Relaxed structures from a DFT study of these cases:
- C on O's site with added H near the interface of amorphous SiO2 on amorphous InGaZnO4 (model 2)
- C on O's site near the interface of amorphous SiO2 on amorphous InGaZnO4 (model 2)

They can include metastable forms and reference structures, such as a clean host or a free molecule. Learned potentials proposed many of the starting structures, and made any amorphous part.

A periodic cell (CGa20In20O149Si35Zn20, charge +1, net moment 1 μB), relaxed in HSE06:
245
Lattice="11 0 0 0 11 0 0 0 26.7144" pbc="T T T"
O 1.228 7.001 0.013
O 6.784 1.352 0.092
Zn 8.788 1.154 0.16
O 3.589 9.055 0.208
In 10.936 9.173 0.225
O 7.236 3.857 0.341
Zn 10.504 3.339 0.377
Zn 5.622 10.98 0.632
O 6.712 6.786 0.716
O 6.714 9.428 0.824
O 9.535 10.599 0.984
Ga 2.492 10.517 1.07
Zn 0.371 5.909 1.374
O 9.295 2.45 1.635
Zn 2.175 2.611 1.577
O 4.138 0.151 1.741
O 0.745 4.01 1.725
Zn 3.002 7.728 1.673
O 9.317 5.624 1.775
O 1.403 9.163 1.761
O 4.06 6.085 1.871
O 1.495 0.861 1.994
O 9.995 8.257 2.148
Zn 10.34 0.931 2.43
In 8.21 9.562 2.358
In 6.01 6.013 2.598
In 8.144 3.915 2.687
O 1.466 6.727 2.852
O 5.485 2.454 3.124
Ga 9.148 6.874 3.165
O 2.692 3.334 3.306
C 6.614 2.306 3.446
O 7.513 7.736 3.376
Ga 0.562 8.321 3.384
O 3.663 8.754 3.4
Ga 4.58 10.317 3.371
In 2.945 5.384 3.488
O 8.86 0.067 3.589
O 6.38 10.338 3.71
In 0.414 3.574 3.809
Zn 1.729 0.409 3.93
O 0.208 1.586 4.193
O 9.492 4.086 4.335
O 3.633 0.459 4.513
Zn 3.866 2.38 4.509
O 4.512 6.366 4.508
O 10.341 7.213 4.513
O 0.711 9.804 4.53
Ga 7.346 0.728 4.646
Ga 3.67 7.974 5.118
Zn 6.898 8.635 5.112
Zn 10.072 0.144 5.175
O 1.442 4.808 5.286
O 4.206 3.875 5.689
O 1.94 7.789 5.733
O 8.666 1.462 5.776
O 4.946 9.104 5.893
Ga 5.278 5.425 5.955
O 8.278 9.67 6.057
O 6.135 1.067 6.228
In 0.241 6.417 6.227
O 6.617 6.944 6.211
O 6.834 4.404 6.341
In 9.207 3.386 6.368
Ga 1.139 9.435 6.413
O 2.497 1.925 6.463
Ga 2.496 3.784 6.457
In 4.28 0.123 6.569
O 0.076 10.987 6.848
O 9.495 5.384 6.972
O 4.165 6.429 7.134
Zn 6.269 2.805 7.31
Ga 7.736 5.903 7.262
O 2.659 10.012 7.321
Zn 7.962 0.552 7.413
Ga 0.956 1.447 7.448
O 0.046 3.075 7.411
O 10.862 8.384 7.446
Zn 5.455 7.909 7.476
Ga 9.034 8.912 7.536
O 8.115 2.461 8.125
O 2.614 4.188 8.232
O 1.058 6.176 8.24
O 8.277 7.455 8.347
Ga 2.985 6.084 8.494
O 4.468 0.666 8.632
O 8.391 10.196 8.759
Zn 3.364 2.469 8.918
Zn 0.441 4.384 8.861
O 5.404 3.148 8.999
O 7.231 5.303 9.019
O 1.673 1.406 9.142
O 5.395 8.843 9.061
Ga 0.642 7.878 9.237
In 3.511 9.797 9.224
O 2.587 7.785 9.534
Ga 8.652 2.788 9.842
Ga 8.754 6.211 9.792
Ga 5.711 4.73 9.91
O 4.22 5.83 9.893
O 9.968 1.53 10.145
O 0.507 9.619 10.051
Zn 9.813 10.582 10.06
O 9.524 4.437 10.191
O 10.33 7.138 10.272
In 7.001 8.957 10.326
In 5.37 1.426 10.43
Ga 0.695 1.94 10.571
O 1.056 3.781 10.834
O 3.735 2.623 10.89
O 7.392 2.175 11.097
O 3.446 10.573 11.115
Ga 3.725 7.089 11.216
O 7.862 7.135 11.159
O 6.093 10.671 11.289
O 8.7 9.738 11.52
Ga 2.764 3.89 11.684
O 5.978 4.759 11.736
In 1.543 10.088 11.784
Zn 10.548 4.666 11.947
O 5.313 7.907 11.91
O 0.885 1.077 12.152
In 9.643 7.943 12.248
O 3.001 5.654 12.268
O 2.692 8.239 12.305
In 7.61 0.387 12.463
Zn 6.948 3.4 12.69
In 6.697 6.424 12.777
In 4.366 9.659 12.786
O 10.761 6.302 12.853
Zn 1.448 7.019 13.202
O 0.292 9.05 13.311
O 2.57 3.403 13.446
O 6.195 1.841 13.487
O 10.346 3.446 13.624
O 8.094 4.727 13.575
O 8.157 7.579 13.825
O 2.435 10.454 13.828
O 8.968 0.656 13.871
In 0.946 2.093 13.928
O 5.617 10.482 14.163
In 3.454 5.047 14.293
O 5.267 6.195 14.4
Si 1.126 9.827 14.506
Si 9.187 4.074 14.602
Si 5.622 0.987 14.751
O 0.162 0.039 15.019
O 2.166 6.472 15.088
O 4.167 1.52 15.231
Si 9.523 10.932 15.166
O 8.329 2.983 15.439
Si 8.154 8.075 15.363
O 8.988 9.44 15.371
O 4.017 8.206 15.616
Si 5.29 7.208 15.699
O 1.651 2.422 15.762
O 9.872 4.976 15.78
O 6.585 8.129 15.784
O 1.422 8.874 15.765
O 6.605 1.123 16.039
Si 2.516 7.736 16.057
Si 3.175 2.367 16.161
O 3.866 3.948 16.166
O 9.185 0.734 16.514
Si 7.994 1.813 16.491
O 8.817 7.171 16.501
O 5.093 6.189 16.94
Si 9.384 5.796 17.092
Si 4.652 4.717 17.419
O 2.544 7.473 17.631
O 3.19 1.876 17.687
O 5.916 3.852 17.826
O 8.238 5.012 17.915
O 7.968 2.369 17.999
O 10.526 6.167 18.172
O 0.764 0.729 18.452
Si 7.389 3.776 18.493
O 3.636 4.818 18.639
Si 2.044 1.711 18.809
O 1.433 3.14 19.248
Si 2.558 7.895 19.188
O 9.875 9.728 19.313
O 2.964 9.433 19.431
Si 10.863 0.008 19.603
Si 10.85 6.526 19.72
O 1.112 7.52 19.769
O 2.904 1.031 20.01
O 3.621 7.029 20.017
O 7.327 3.776 20.095
Si 3.791 5.441 20.131
O 9.91 1.086 20.371
O 0.147 5.117 20.479
O 9.701 7.388 20.49
Si 2.562 10.547 20.542
Si 1.278 3.964 20.628
O 5.263 5.253 20.679
Si 9.306 8.95 20.66
O 0.966 10.481 20.68
O 2.669 4.707 21.02
O 7.721 8.998 21.054
Si 6.492 4.449 21.299
Si 9.392 0.559 21.818
O 0.984 2.849 21.758
O 9.831 9.954 21.888
O 7.778 0.487 21.979
O 7.425 5.52 22.034
O 3.223 10.324 21.975
O 5.854 3.305 22.238
Si 7.281 9.957 22.314
O 5.695 9.814 22.431
O 10.03 1.519 22.942
Si 4.404 10.558 23.024
Si 0.458 2.256 23.145
O 4.788 1.103 23.25
O 9.634 4.974 23.284
Si 8.276 5.874 23.345
O 8.888 7.384 23.386
Si 5.236 2.615 23.533
O 7.886 9.676 23.814
O 1.383 1.198 23.97
O 3.884 3.34 24.124
O 0.473 3.477 24.196
O 0.917 6.025 24.298
Si 10.767 4.895 24.402
O 3.94 9.93 24.442
Si 8.9 8.588 24.462
O 6.362 2.724 24.692
O 7.425 5.581 24.65
O 3.1 7.399 24.889
O 10.316 9.065 25.009
Si 3.992 8.641 25.414
Si 2 6.36 25.456
O 5.556 8.205 25.453
Si 1.159 1.21 25.583
Si 3.4 3.5 25.649
O 2.728 4.941 25.892
O 10.143 4.894 25.925
O 8.181 8.025 25.857
O 10.693 1.689 26.067
O 2.302 2.349 26.193
O 1.524 10.764 26.197
Si 6.269 2.835 26.302
In 8.207 5.603 26.51
O 4.677 3.157 26.625
Si 6.71 8.132 26.556

A periodic cell (CGa20In20O149Si35Zn20), relaxed in HSE06:
245
Lattice="11 0 0 0 11 0 0 0 26.7144" pbc="T T T"
O 1.216 7.003 0.006
O 6.81 1.335 0.088
Zn 8.83 1.14 0.162
O 3.63 9.082 0.211
In 10.963 9.137 0.218
Zn 10.574 3.338 0.35
O 7.278 3.834 0.315
O 6.72 6.783 0.679
Zn 5.649 10.98 0.679
O 6.741 9.429 0.816
O 9.569 10.567 0.957
Ga 2.509 10.53 1.082
Zn 0.366 5.923 1.398
O 9.399 2.422 1.588
Zn 2.191 2.61 1.6
O 0.784 4.024 1.726
Zn 3.02 7.76 1.693
O 4.151 0.173 1.762
O 9.325 5.599 1.781
O 4.025 6.107 1.836
O 1.429 9.163 1.751
O 1.505 0.864 2.005
O 10.034 8.216 2.127
Zn 10.378 0.907 2.431
In 8.246 9.554 2.354
In 5.996 5.892 2.547
In 8.223 3.834 2.7
O 1.456 6.732 2.87
O 5.545 2.759 3.217
Ga 9.14 6.856 3.175
O 2.691 3.329 3.338
C 6.708 2.434 3.445
O 7.574 7.801 3.385
Ga 0.556 8.322 3.389
O 3.632 8.785 3.414
Ga 4.582 10.329 3.4
In 2.939 5.384 3.45
O 8.866 0.088 3.555
O 6.376 10.325 3.733
In 0.448 3.563 3.83
Zn 1.738 0.429 3.966
O 0.209 1.581 4.218
Zn 4.027 2.412 4.419
O 9.555 4.137 4.362
O 3.637 0.502 4.512
Ga 7.291 0.849 4.531
O 10.338 7.216 4.523
O 0.712 9.804 4.532
O 4.415 6.362 4.553
Ga 3.635 7.988 5.119
Zn 6.902 8.676 5.089
Zn 10.015 0.144 5.181
O 1.461 4.785 5.323
O 8.621 1.48 5.741
O 4.259 3.816 5.757
O 1.921 7.787 5.773
Ga 5.276 5.427 5.939
O 4.9 9.12 5.907
O 8.288 9.679 6.079
In 0.237 6.392 6.222
O 6.61 6.966 6.191
O 6.096 1.071 6.259
O 6.849 4.419 6.342
In 9.168 3.391 6.368
Ga 2.536 3.737 6.446
Ga 1.111 9.431 6.42
O 2.478 1.885 6.531
In 4.225 0.163 6.574
O 0.031 10.971 6.855
O 9.484 5.392 7.008
O 4.203 6.387 7.193
Zn 7.865 0.52 7.336
Zn 6.223 2.819 7.291
Ga 7.718 5.924 7.256
O 2.621 10.021 7.339
O 10.984 3.042 7.445
Ga 0.911 1.428 7.469
Zn 5.438 7.922 7.455
O 10.848 8.373 7.47
Ga 9.033 8.915 7.545
O 8.075 2.442 8.118
O 2.582 4.158 8.232
O 1.056 6.169 8.25
O 8.249 7.476 8.37
Ga 2.976 6.053 8.498
O 4.435 0.655 8.658
Zn 0.469 4.358 8.829
O 8.358 10.204 8.762
Zn 3.324 2.436 8.925
O 5.381 3.142 9.006
O 7.19 5.324 9.016
O 5.376 8.819 9.069
O 1.622 1.385 9.171
Ga 0.626 7.858 9.241
In 3.5 9.781 9.223
O 2.577 7.774 9.555
Ga 8.616 2.78 9.821
Ga 8.724 6.199 9.794
Ga 5.681 4.727 9.905
O 4.154 5.776 9.937
Zn 9.808 10.59 10.032
O 0.482 9.599 10.062
O 9.925 1.53 10.184
O 9.456 4.428 10.228
O 10.314 7.112 10.279
In 7.036 8.983 10.252
In 5.352 1.421 10.428
Ga 0.653 1.946 10.589
O 1.026 3.785 10.839
O 3.704 2.608 10.899
O 7.363 2.168 11.097
O 3.427 10.559 11.119
Ga 3.674 7.088 11.215
O 7.838 7.154 11.153
O 6.085 10.653 11.282
O 8.706 9.745 11.509
Ga 2.743 3.892 11.675
O 5.962 4.756 11.737
In 1.521 10.086 11.784
Zn 10.507 4.67 11.939
O 5.255 7.878 11.933
O 0.859 1.073 12.165
In 9.622 7.943 12.236
O 2.948 5.656 12.283
O 2.646 8.239 12.319
In 7.617 0.391 12.428
Zn 6.935 3.398 12.684
In 6.665 6.435 12.758
In 4.356 9.649 12.772
O 10.72 6.297 12.871
Zn 1.413 7.007 13.2
O 0.258 9.056 13.319
O 2.565 3.396 13.445
O 6.194 1.83 13.484
O 10.334 3.433 13.63
O 8.077 4.716 13.589
O 8.13 7.576 13.821
O 2.408 10.46 13.835
O 8.927 0.633 13.89
In 0.943 2.09 13.933
O 5.579 10.472 14.174
In 3.437 5.049 14.284
O 5.255 6.184 14.409
Si 1.102 9.826 14.506
Si 9.176 4.062 14.604
Si 5.61 0.98 14.741
O 0.139 0.035 15.034
O 2.143 6.461 15.095
O 4.159 1.533 15.219
Si 9.502 10.913 15.175
Si 8.133 8.062 15.36
O 8.986 9.414 15.39
O 8.328 2.974 15.459
O 3.996 8.2 15.609
Si 5.274 7.209 15.695
O 1.645 2.429 15.77
O 9.872 4.965 15.78
O 6.564 8.136 15.783
O 1.402 8.869 15.764
O 6.584 1.117 16.04
Si 2.496 7.73 16.049
Si 3.172 2.376 16.153
O 3.86 3.957 16.167
O 9.159 0.71 16.526
Si 7.976 1.797 16.494
O 8.773 7.14 16.499
O 5.085 6.201 16.949
Si 9.384 5.785 17.088
Si 4.654 4.723 17.414
O 2.532 7.465 17.624
O 3.201 1.878 17.679
O 5.927 3.864 17.808
O 8.269 4.985 17.939
O 7.946 2.345 18.008
O 10.531 6.187 18.154
O 0.774 0.735 18.442
Si 7.389 3.764 18.495
O 3.653 4.811 18.648
Si 2.056 1.715 18.799
O 1.448 3.146 19.237
Si 2.561 7.895 19.176
O 9.887 9.733 19.302
O 2.97 9.434 19.409
Si 10.875 0.011 19.593
Si 10.854 6.531 19.706
O 1.12 7.52 19.771
O 2.917 1.032 19.997
O 3.631 7.034 20.004
O 7.312 3.768 20.096
Si 3.802 5.448 20.133
O 9.928 1.091 20.364
O 0.15 5.116 20.457
O 9.706 7.393 20.476
Si 2.577 10.546 20.526
Si 1.285 3.968 20.619
O 5.269 5.268 20.697
Si 9.317 8.956 20.651
O 0.981 10.481 20.666
O 2.669 4.721 21.016
O 7.734 9.012 21.045
Si 6.497 4.45 21.308
O 0.996 2.847 21.741
Si 9.415 0.564 21.815
O 9.852 9.957 21.874
O 7.801 0.497 21.97
O 7.446 5.511 22.034
O 3.246 10.314 21.95
O 5.856 3.306 22.24
Si 7.301 9.968 22.312
O 5.716 9.826 22.429
O 10.062 1.517 22.936
Si 4.413 10.557 23.016
Si 0.489 2.259 23.141
O 4.781 1.106 23.231
O 9.672 4.994 23.265
Si 8.303 5.877 23.344
O 8.893 7.397 23.364
Si 5.243 2.611 23.537
O 7.919 9.691 23.803
O 1.429 1.206 23.953
O 3.901 3.347 24.128
O 0.506 3.49 24.173
O 0.951 6.031 24.29
Si 10.796 4.907 24.393
O 3.938 9.925 24.422
Si 8.925 8.593 24.454
O 6.376 2.697 24.685
O 7.467 5.575 24.651
O 3.122 7.406 24.912
O 10.351 9.053 24.986
O 5.584 8.233 25.431
Si 4.016 8.654 25.42
Si 2.018 6.365 25.468
Si 1.199 1.206 25.571
Si 3.425 3.505 25.659
O 8.205 8.039 25.842
O 2.746 4.944 25.896
O 10.169 4.894 25.908
O 10.728 1.688 26.018
O 2.329 2.35 26.192
O 1.567 10.767 26.189
Si 6.299 2.816 26.3
In 8.228 5.593 26.53
Si 6.732 8.139 26.544
O 4.708 3.159 26.62

A periodic cell (CGa20In20O149Si35Zn20, net moment 2 μB), relaxed in HSE06:
245
Lattice="11 0 0 0 11 0 0 0 26.7144" pbc="T T T"
In 8.381 5.745 0.017
O 7.001 1.416 0.111
In 0.016 9.048 0.087
O 3.551 9.066 0.135
Zn 9.076 1.17 0.198
O 7.329 3.913 0.406
Zn 10.798 3.544 0.567
O 6.729 6.886 0.731
O 6.844 9.465 0.912
Zn 5.916 0.143 0.966
O 9.778 10.569 1.007
Ga 2.571 10.532 1.109
Zn 2.69 7.573 1.232
O 9.779 7.867 1.339
O 9.633 2.435 1.718
Zn 2.385 2.563 1.738
O 3.986 6.262 1.719
O 4.259 0.022 1.814
O 1.476 9.183 1.806
O 1.052 4.086 2.023
O 9.048 5.344 2.05
O 1.673 0.858 2.17
In 8.517 9.243 2.285
Zn 10.593 0.759 2.421
Zn 10.706 6.567 2.363
In 7.976 3.447 2.483
In 5.752 6.658 2.597
O 1.498 6.839 2.938
O 3.529 3.332 3.021
In 2.856 5.263 3.194
C 6.575 2.08 3.301
O 7.477 7.654 3.45
Ga 4.534 10.254 3.492
Ga 1.625 8.591 3.639
O 8.869 10.829 3.556
O 6.761 5.119 3.677
O 3.515 8.749 3.736
In 0.093 3.616 3.795
Ga 8.492 5.979 3.818
O 6.316 10.144 3.821
Zn 4.734 2.347 4.13
O 0.133 1.641 4.212
Zn 1.884 0.818 4.301
O 9.189 4.087 4.377
O 4.418 6.253 4.434
O 10.06 6.739 4.409
Ga 7.284 0.596 4.538
O 3.82 0.578 4.562
O 0.89 10.003 4.614
Zn 10.056 0.122 5.13
O 1.527 4.662 5.084
Zn 6.863 8.631 5.142
Ga 5.724 5.141 5.325
Ga 3.687 7.697 5.472
O 4.546 3.657 5.645
O 1.763 7.786 5.552
O 8.588 1.347 5.669
O 4.994 8.984 6.004
In 0.228 6.35 6.103
O 8.262 9.572 6.121
Ga 2.735 3.649 6.158
O 6.605 6.721 6.158
O 6.153 0.926 6.302
O 2.294 1.847 6.262
In 9.001 3.259 6.37
O 7.034 4.219 6.406
Ga 1.061 9.492 6.466
In 4.306 0.004 6.561
O 10.967 10.993 6.904
O 9.525 5.323 7.09
O 3.917 6.674 7.055
Zn 7.865 0.404 7.343
Zn 6.138 2.695 7.285
Ga 7.712 5.79 7.329
O 2.652 9.886 7.297
Ga 0.85 1.51 7.409
O 10.824 3.025 7.395
O 10.839 8.342 7.45
Zn 5.511 7.721 7.528
Ga 9.018 8.836 7.584
O 2.764 4.124 7.92
O 8.028 2.289 8.141
O 1.017 6.108 8.172
Ga 2.917 5.959 8.388
O 8.184 7.393 8.35
O 4.373 0.611 8.612
Zn 10.898 4.54 8.605
O 8.354 10.112 8.806
Zn 3.295 2.51 8.886
O 5.375 3.068 9.016
O 1.609 1.468 9.087
O 7.149 5.26 9.071
O 5.385 8.743 9.079
Ga 0.616 7.823 9.23
In 3.502 9.698 9.2
O 2.523 7.734 9.565
Ga 8.579 2.704 9.82
O 4.129 5.759 9.827
Ga 8.664 6.193 9.826
Ga 5.617 4.654 9.925
O 9.46 4.398 10.137
O 0.468 9.574 10.056
Zn 9.802 10.573 10.05
O 9.927 1.51 10.199
O 10.275 7.088 10.239
In 7 8.973 10.308
In 5.258 1.352 10.416
Ga 0.66 1.988 10.544
O 3.677 2.635 10.862
O 1.02 3.783 10.912
O 7.33 2.16 11.106
O 3.446 10.555 11.078
Ga 3.653 7.068 11.156
O 7.828 7.145 11.183
O 6.069 10.647 11.301
O 8.686 9.74 11.541
Ga 2.72 3.888 11.697
O 5.901 4.752 11.751
In 1.53 10.099 11.758
Zn 10.552 4.672 11.92
O 5.247 7.861 11.897
O 0.894 1.089 12.12
O 2.964 5.661 12.262
In 9.614 7.95 12.252
O 2.659 8.248 12.292
In 7.599 0.409 12.441
Zn 6.899 3.393 12.681
O 10.731 6.311 12.838
In 6.648 6.423 12.775
In 4.348 9.632 12.769
Zn 1.419 7.035 13.191
O 0.267 9.056 13.309
O 6.174 1.827 13.494
O 2.602 3.403 13.469
O 10.325 3.451 13.622
O 8.06 4.72 13.557
O 8.124 7.574 13.835
O 2.409 10.468 13.808
O 8.939 0.682 13.87
In 0.941 2.107 13.898
O 5.561 10.472 14.179
In 3.447 5.078 14.282
O 5.26 6.206 14.424
Si 1.104 9.842 14.491
Si 9.159 4.08 14.589
Si 5.596 0.979 14.756
O 0.137 0.053 15.007
O 2.148 6.495 15.081
O 4.151 1.539 15.237
Si 9.499 10.955 15.158
O 8.301 3.005 15.449
Si 8.14 8.088 15.366
O 8.959 9.462 15.357
O 4.006 8.222 15.613
O 1.63 2.439 15.744
Si 5.279 7.226 15.716
O 9.85 4.998 15.756
O 6.577 8.141 15.812
O 1.412 8.899 15.758
O 6.585 1.126 16.045
Si 2.501 7.757 16.049
Si 3.155 2.405 16.142
O 3.852 3.984 16.168
O 9.164 0.755 16.511
Si 7.968 1.831 16.498
O 8.828 7.2 16.503
O 5.074 6.216 16.962
Si 9.39 5.815 17.08
Si 4.645 4.735 17.429
O 2.535 7.491 17.623
O 3.179 1.941 17.675
O 5.921 3.883 17.823
O 8.246 5.034 17.907
O 7.949 2.392 18.01
O 10.544 6.17 18.155
O 0.766 0.783 18.422
Si 7.39 3.812 18.503
O 3.659 4.821 18.675
Si 2.039 1.764 18.797
Si 2.571 7.912 19.182
O 1.43 3.182 19.268
O 9.885 9.779 19.263
O 2.986 9.45 19.417
Si 10.875 0.05 19.573
Si 10.856 6.546 19.706
O 1.127 7.529 19.766
O 2.913 1.065 19.972
O 3.644 7.05 20.003
O 7.341 3.862 20.106
Si 3.808 5.465 20.161
O 9.95 1.134 20.363
O 9.698 7.429 20.434
O 0.14 5.146 20.488
Si 2.577 10.583 20.51
Si 9.312 8.993 20.607
O 0.982 10.499 20.631
Si 1.277 3.998 20.656
O 5.267 5.282 20.75
O 2.663 4.753 21.038
O 7.725 9.062 20.972
Si 6.503 4.465 21.353
Si 9.429 0.59 21.806
O 1.002 2.877 21.783
O 9.848 9.978 21.838
O 7.81 0.544 21.916
O 3.229 10.413 21.947
O 5.877 3.267 22.225
O 7.399 5.478 22.198
Si 7.282 10.018 22.236
O 5.694 9.882 22.326
O 10.083 1.511 22.952
Si 4.422 10.6 22.993
Si 0.495 2.279 23.184
O 4.843 1.119 23.305
O 9.664 5.018 23.377
O 8.845 7.419 23.354
Si 8.294 5.892 23.474
Si 5.309 2.628 23.571
O 7.88 9.735 23.725
O 1.441 1.247 24.018
O 3.979 3.379 24.163
O 0.496 3.503 24.218
O 0.989 6.022 24.266
Si 8.899 8.66 24.392
O 3.933 9.93 24.366
Si 10.814 4.925 24.478
O 6.474 2.76 24.695
O 3.258 7.371 24.789
O 7.559 5.634 24.854
O 10.328 9.162 24.87
Si 2.1 6.397 25.378
Si 4.035 8.678 25.369
O 5.616 8.343 25.465
Si 1.264 1.292 25.644
Si 3.51 3.548 25.697
O 8.187 8.147 25.789
O 2.811 4.987 25.896
O 10.258 4.948 26.02
O 10.84 1.849 26.155
O 2.426 2.397 26.247
Si 6.408 2.872 26.311
O 1.587 10.842 26.263
O 4.816 3.193 26.632
O 1.345 7.165 26.579
Si 6.771 8.239 26.556

A periodic cell (CGa20In20O149Si35Zn20, charge -1, net moment 1 μB), relaxed in HSE06:
245
Lattice="11 0 0 0 11 0 0 0 26.7144" pbc="T T T"
O 7.01 1.403 0.048
In 0.066 8.97 0.043
In 8.385 5.804 0.053
O 3.524 9.038 0.124
Zn 9.042 1.06 0.163
O 7.32 3.934 0.351
Zn 10.631 3.482 0.551
O 6.749 6.984 0.743
O 6.879 9.556 0.94
O 9.8 10.454 0.926
Ga 2.588 10.526 1.106
O 9.822 7.681 1.226
Zn 6.025 0.321 1.277
Zn 2.737 7.554 1.256
O 9.545 2.312 1.68
Zn 2.189 2.646 1.683
O 4.04 6.239 1.753
O 1.476 9.176 1.8
O 4.258 10.96 1.844
O 0.836 4.163 1.987
O 9.003 5.259 2.044
O 1.623 0.869 2.103
Zn 10.803 6.354 2.244
In 8.599 9.101 2.205
Zn 10.578 0.701 2.386
In 7.892 3.392 2.454
In 5.801 6.689 2.621
O 1.544 6.828 2.92
C 6.505 1.956 3.144
O 3.247 3.318 3.081
In 2.92 5.31 3.293
O 7.563 7.623 3.452
O 9.044 10.683 3.478
Ga 1.624 8.577 3.633
Ga 4.562 10.254 3.551
O 6.767 5.124 3.7
Ga 8.535 5.914 3.809
O 3.511 8.754 3.755
O 6.36 10.085 3.815
Zn 4.756 2.42 3.888
In 0.107 3.617 3.853
Ga 7.477 0.607 4.131
Zn 1.9 0.801 4.188
O 0.163 1.634 4.229
O 10.143 6.623 4.349
O 9.164 4.021 4.378
O 3.79 0.599 4.536
O 4.455 6.313 4.463
O 0.899 9.992 4.613
Zn 10.084 0.097 5.15
O 1.527 4.661 5.137
Zn 6.883 8.651 5.142
Ga 5.738 5.146 5.334
O 4.524 3.697 5.508
Ga 3.699 7.754 5.497
O 8.524 1.262 5.571
O 1.762 7.779 5.557
O 4.996 9.039 6.017
In 0.249 6.324 6.097
O 8.309 9.528 6.128
Ga 2.783 3.625 6.15
O 6.617 6.734 6.181
In 8.951 3.18 6.335
O 2.379 1.82 6.374
O 7.013 4.218 6.447
O 6.043 0.993 6.492
Ga 1.076 9.48 6.465
In 4.2 0.145 6.573
O 10.982 10.98 6.92
O 9.522 5.311 7.074
O 3.913 6.72 7.082
Zn 7.738 0.315 7.207
O 10.819 3.012 7.323
Ga 7.716 5.782 7.344
O 2.653 9.877 7.309
Ga 0.853 1.506 7.415
Zn 6.147 2.699 7.368
Zn 5.522 7.769 7.516
O 10.862 8.331 7.473
Ga 9.045 8.823 7.604
O 2.831 4.122 7.913
O 8.069 2.264 8.12
O 1.024 6.085 8.192
Ga 2.929 5.947 8.39
O 8.211 7.382 8.375
Zn 10.842 4.533 8.533
O 4.282 0.63 8.7
O 8.346 10.11 8.795
Zn 3.267 2.497 8.909
O 1.549 1.499 9.119
O 5.389 3.071 9.094
O 7.148 5.266 9.101
O 5.391 8.73 9.111
Ga 0.623 7.811 9.242
In 3.513 9.691 9.209
O 2.522 7.74 9.592
Ga 8.571 2.705 9.802
Ga 8.668 6.198 9.844
O 4.116 5.757 9.856
Ga 5.615 4.671 9.959
Zn 9.813 10.584 10.005
O 9.467 4.398 10.126
O 0.466 9.571 10.069
O 9.896 1.51 10.265
O 10.288 7.084 10.272
In 7.033 9.006 10.285
In 5.229 1.346 10.453
Ga 0.628 1.999 10.59
O 3.642 2.62 10.896
O 1.006 3.777 10.986
O 7.336 2.189 11.117
O 3.451 10.531 11.113
Ga 3.633 7.074 11.17
O 7.827 7.165 11.196
O 6.091 10.653 11.322
O 8.711 9.758 11.533
Ga 2.713 3.887 11.729
O 5.884 4.767 11.792
In 1.526 10.096 11.77
Zn 10.539 4.695 11.921
O 5.219 7.85 11.94
O 0.888 1.082 12.155
O 2.945 5.665 12.283
In 9.614 7.967 12.256
O 2.632 8.242 12.32
In 7.654 0.445 12.399
Zn 6.894 3.401 12.694
In 6.644 6.446 12.784
In 4.345 9.624 12.795
O 10.702 6.315 12.876
Zn 1.401 7.023 13.2
O 0.249 9.069 13.329
O 6.191 1.815 13.498
O 2.621 3.407 13.509
O 10.322 3.449 13.643
O 8.059 4.728 13.575
O 2.404 10.468 13.835
O 8.929 0.68 13.897
In 0.948 2.118 13.916
O 8.115 7.599 13.85
O 5.528 10.465 14.223
In 3.464 5.098 14.285
O 5.273 6.216 14.455
Si 1.095 9.846 14.507
Si 9.159 4.085 14.6
Si 5.601 0.978 14.76
O 0.136 0.057 15.038
O 2.145 6.492 15.094
O 4.165 1.569 15.24
Si 9.499 10.96 15.182
Si 8.134 8.101 15.383
O 8.963 9.468 15.399
O 8.294 3.019 15.471
O 3.999 8.226 15.631
Si 5.28 7.242 15.739
O 1.633 2.444 15.768
O 9.854 5 15.77
O 6.573 8.162 15.839
O 1.4 8.896 15.773
O 6.584 1.129 16.057
Si 3.165 2.426 16.144
Si 2.493 7.756 16.055
O 3.857 4.008 16.181
O 9.164 0.768 16.532
Si 7.963 1.837 16.51
O 8.813 7.196 16.515
O 5.08 6.237 16.992
Si 9.392 5.818 17.088
Si 4.647 4.754 17.443
O 2.529 7.481 17.63
O 3.2 1.966 17.681
O 5.923 3.901 17.839
O 8.26 5.034 17.93
O 7.937 2.394 18.025
O 10.552 6.183 18.154
O 0.784 0.798 18.408
Si 7.391 3.818 18.518
O 3.659 4.835 18.687
Si 2.053 1.782 18.792
Si 2.57 7.921 19.18
O 9.897 9.791 19.239
O 1.439 3.195 19.272
O 2.987 9.462 19.391
Si 10.887 0.063 19.553
Si 10.859 6.558 19.706
O 1.128 7.546 19.773
O 2.925 1.077 19.966
O 3.642 7.068 20.012
O 7.341 3.87 20.121
Si 3.81 5.482 20.17
O 9.961 1.153 20.332
O 9.697 7.444 20.421
O 0.145 5.159 20.486
Si 2.587 10.592 20.492
Si 9.314 9.011 20.585
O 0.992 10.512 20.613
Si 1.282 4.01 20.662
O 5.274 5.309 20.749
O 7.728 9.082 20.948
O 2.667 4.768 21.047
Si 6.491 4.466 21.364
Si 9.424 0.611 21.771
O 1.003 2.89 21.785
O 9.854 10.003 21.804
O 7.804 0.566 21.856
O 3.251 10.401 21.917
O 5.827 3.26 22.196
O 7.381 5.457 22.234
Si 7.293 10.041 22.218
O 5.71 9.868 22.334
O 10.07 1.526 22.923
Si 4.426 10.583 22.987
Si 0.482 2.286 23.181
O 4.848 1.101 23.291
O 8.775 7.466 23.322
O 9.672 5.089 23.378
Si 8.281 5.927 23.491
Si 5.292 2.616 23.556
O 7.932 9.811 23.697
O 1.43 1.251 24.003
O 3.953 3.345 24.151
O 0.454 3.505 24.213
O 1.018 6.002 24.277
O 3.898 9.908 24.338
Si 8.903 8.694 24.375
Si 10.809 4.94 24.49
O 6.471 2.78 24.654
O 3.298 7.346 24.783
O 10.373 9.102 24.817
O 7.571 5.694 24.882
Si 2.142 6.373 25.38
Si 4.037 8.678 25.367
O 5.627 8.41 25.47
Si 1.251 1.27 25.634
Si 3.513 3.517 25.695
O 8.18 8.255 25.78
O 2.851 4.971 25.899
O 10.241 4.952 26.02
O 10.811 1.799 26.124
O 2.389 2.405 26.24
O 1.618 10.828 26.235
Si 6.423 2.865 26.278
O 4.82 3.148 26.609
O 1.394 7.133 26.586
Si 6.776 8.349 26.572
